1. ordered CsBr$_{0.5}$I$_{0.5}$ (#123): PET-OMAD-S (machine-learned potential) ΔE$_f$ -1.76 eV atom⁻¹